Within HSEsol, a neutral Ni vacancy defect (VNi) in Ga3NiRh2 [P4/mmm] (simulation box of 24 atoms) is found to have a near-Fermi-level density of states (DOS, window half-width ≈ 0.4 eV) of 0.282 states/eV per atom.

Zn substituting for Pd in La4PdAg3 [P4/mmm] (1 in 4) was studied in DFT (PBEsol), where its near-Fermi-level density of states (DOS, window half-width ≈ 0.4 eV) equals 0.979 states/eV per atom.

Within vdW-DF-C09, NiAuSn4 [P4/mmm] is found to have a near-Fermi-level density of states (DOS, window half-width ≈ 0.4 eV) of 0.466 states/eV per atom.

Within DFT (r2SCAN), Sn7Pd5 [I4mm] is found to have a near-Fermi-level density of states (DOS, window half-width ≈ 0.4 eV) of 0.350 states/eV per atom.